Compound & Symmetry & Case & Method & G/A (ballistic) across (111) [×10¹⁵ S/m²] \\
\hline
ScNiSi3 & Cmmm & r2SCAN structure, axes c < a < b & r2SCAN & 0.442 \\